Q: What does r²SCAN give for an O atom (bonded to 2 In and 1 Ga; 3.72 Å from the defect) at an O vacancy (charge +2; the missing O was bonded to 1 In, 1 Ga and 2 Zn; nearest metals Zn at 2.1 Å, In at 2.2 Å, Zn at 2.3 Å, Ga at 2.6 Å and Ga at 3.6 Å) in amorphous InGaZnO4 (cooled at 3 K/ps) (remark: such values missed their lab check; a learned potential made the glass; includes a lasting rearrangement of the glass)?
A: The nuclear quadrupole coupling constant C_Q of ¹⁷O is 5.17 MHz and the η$_Q$ is 0.66.

Q: What does r²SCAN give for an O atom (bonded to 3 In; 3.54 Å from the defect) at an O vacancy (charge 0; the missing O was bonded to 3 In and 1 Ga; nearest metals Ga at 1.6 Å, In at 1.9 Å, In at 2.4 Å, In at 2.5 Å and In at 3.7 Å) in amorphous oxide of In and Ga in the atomic ratio 3:1 (remark: such values missed their lab check; a learned potential made the glass)?
A: The nuclear quadrupole coupling constant C_Q of ¹⁷O is 5.71 MHz and the η$_Q$ is 0.45.

Task: estimate the HSE06 on r²SCAN geometries result for an O atom (bonded to 1 In, 1 Ga and 1 Zn; 3.51 Å from the defect) at interstitial H (charge +1; as a hydroxyl; nearest metals In at 2.3 Å, Ga at 2.6 Å, In at 2.6 Å, In at 2.7 Å and Ga at 2.9 Å) in a-InGaZnO (In:Ga:Zn = 2:2:1) (remark: such values missed their lab check; a learned potential made the glass).
Answer: nuclear quadrupole coupling constant C_Q of ¹⁷O 5.91 MHz

Q: What does r²SCAN give for an O atom (bonded to 2 In and 1 Zn; 3.63 Å from the defect) at an O vacancy (charge +2; the missing O was bonded to 1 In, 1 Ga and 1 Zn; nearest metals Zn at 2.4 Å, In at 2.9 Å, Ga at 3.2 Å, Ga at 3.3 Å and Ga at 3.4 Å) in amorphous In-Ga-Zn oxide (In:Ga:Zn = 1:3:2) (remark: such values missed their lab check; a learned potential made the glass)?
A: The nuclear quadrupole coupling constant C_Q of ¹⁷O is 4.94 MHz and the η$_Q$ is 0.23.